## clean (110) surface of tungsten, reaction C11H26NSi* → C8H17* + C3H9NSi* at a full inhibitor layer of (dimethylamino)dimethyl(octyl)silane (bound by SiMe2(nOct)(NMe2) → SiC11H26N* + CH3*; 1.3 per nm²), 1.48 nm² of surface per supercell
rev-vdW-DF2//r2SCAN+rVV10 results
remark: r2SCAN+rVV10 missed its lab check on layers' densities and losses; an unconfirmed saddle; the saddle may be that of another motion
energy barrier to reaction: 0.59 eV

## aminated monoclinic HfO2(001), with 3.8 bridging NH2 and 3.8 bridging OH per nm², reaction O-H* + Hf(NMe2)4 → O-Hf(NMe2)3* + HNMe2 (Hf(NMe2)4 = tetrakis(dimethylamido)hafnium), 1.06 nm² cell
rev-vdW-DF2//r2SCAN+rVV10 results
remark: r2SCAN+rVV10 missed its lab check on barriers; a lower path may exist; crowded by its periodic images; the slab has a lower form
activation barrier relative to the adsorbed state: 0.20 eV
transition-state energy relative to the separated reactants: -0.77 eV

## bare TiN(100) slab, reaction [C6H6N]* + InCp → C5H5* + [C6H6N]In (InCp = (cyclopentadienyl)indium) at a full inhibitor layer of aniline (bound by aniline → C6H6N* + ½ H2; 4.5 per nm²), 1.78 nm² of surface per supercell
r2SCAN+rVV10 results
remark: not checked against measurements; from a constrained structure, not a true saddle; its electronic state is in doubt
activation barrier relative to the adsorbed state: 4.00 eV

## hydrogen-terminated silicon (110) surface with one H atom on each topmost Si, reaction Si-H* + Hf(MeCp)2Me(OMe) → Si-Hf(MeCp)2(OMe)* + CH4 (Hf(MeCp)2Me(OMe) = methoxo(methyl)bis(methylcyclopentadienyl)hafnium), 1.25 nm² of surface per supercell
optB88-vdW//r2SCAN+rVV10 results
remark: r2SCAN+rVV10 missed its lab check on barriers
activation barrier relative to the adsorbed state: 1.53 eV
transition-state energy relative to the separated reactants: 0.71 eV

## dried amorphous SiO2, with strained, exposed Si and 1.4 free OH per nm², reaction Ru(EtCp)2 → RuC14H17* + H* (Ru(EtCp)2 = bis(ethylcyclopentadienyl)ruthenium) at a full inhibitor layer of aniline (bound by aniline → C6H6N* + H*; 1.4 per nm²), less one molecule per cell,, 1.45 nm² cell
ωB97M-V//r2SCAN+rVV10 results
remark: not checked against measurements; an unconfirmed saddle; crowded by its periodic images; one patch of a glass that a learned potential made; the slab has a lower form
activation barrier relative to the adsorbed state: 0.91 eV

## amorphous WO3 surface bearing 4.1 OH groups per square nanometer, a model of the native oxide on W metal, reaction C4H10O3P* + H2O → BuPO3H2 + OH* at a full inhibitor layer of butylphosphonic acid (bound by BuPO3H2 + OH* → PC4H10O3* + H2O; 1.4 per nm²), 1.46 nm² of surface per supercell
r2SCAN+rVV10 results
remark: this method missed its lab check on layers' densities and losses; an approximate top, which may be no true saddle; an unconfirmed saddle; one patch of a glass that a learned potential made
activation barrier relative to the adsorbed state: 1.86 eV
transition-state energy relative to the separated reactants: 1.21 eV

## bare C54-TiSi2(001), reaction C4H12NSi* + H2O → C4H13NSi + OH* at a full inhibitor layer of bis(dimethylamino)dimethylsilane (bound by SiMe2(NMe2)2 → SiC4H12N* + C2H6N*; 1.3 per nm²), 1.57 nm² cell
RPBE//r2SCAN+rVV10 results
remark: r2SCAN+rVV10 missed its lab check on layers' densities and losses; the slab has a lower form
activation barrier relative to the adsorbed state: 0.46 eV
transition-state energy relative to the separated reactants: 0.37 eV
reaction energy to the adsorbed products, relative to the separated reactants: -0.71 eV
ΔEr for non-interacting reactants going to non-interacting products: -1.23 eV
energy cost of desorbing the volatile by-product: -0.51 eV

## (0001) surface of ruthenium with all fcc hollow sites occupied by hydrogen atoms, reaction MoF6 → MoF5* + F*, 1.01 nm² of surface per supercell
RPBE//r2SCAN+rVV10 results
remark: r2SCAN+rVV10 missed its lab check on barriers; a structure isn't fully relaxed; the saddle may be that of another motion
activation barrier relative to the adsorbed state: 1.77 eV

## Cl(0.5 ML, fourfold hollow)/Cu(100) in a c(2×2) structure, reaction MoO2Cl2 → MoOCl2* + O*, 1.01 nm² of surface per supercell
r2SCAN+rVV10 results
remark: this method missed its lab check on barriers
activation barrier relative to the adsorbed state: 1.90 eV
transition-state energy relative to the separated reactants: 1.47 eV

## bare CoSi2(111), ending in a Si-Co-Si trilayer, reaction aniline → C6H6N* + H* (by C-H scission), 1.10 nm² cell
r2SCAN+rVV10 results
remark: this method missed its lab check on barriers
activation barrier relative to the adsorbed state: 0.81 eV
transition-state energy relative to the separated reactants: -0.49 eV

## β-phase Si3N4(0001) covered by 6.0 OH and 6.0 NH per nm², reaction Mo(PhEt)2 → Mo(PhEt)* + PhEt (Mo(PhEt)2 = bis(ethylbenzene)molybdenum), 1.50 nm² of surface per supercell
optB88-vdW//r2SCAN+rVV10 results
remark: r2SCAN+rVV10 missed its lab check on barriers; a higher saddle may lie on the way; a lower path may exist; the slab has a lower form
activation barrier relative to the adsorbed state: 2.21 eV
transition-state energy relative to the separated reactants: 1.11 eV

## Si0.5Ge0.5(100)-(2×1), with one H on each dimer atom, reaction Si-H* + GeCl4 → Si-GeCl3* + HCl, 1.22 nm² cell
rev-vdW-DF2//r2SCAN+rVV10 results
remark: r2SCAN+rVV10 missed its lab check on barriers; one random arrangement of the alloy; other bonds change too
activation barrier relative to the adsorbed state: 1.42 eV
transition-state energy relative to the separated reactants: 1.10 eV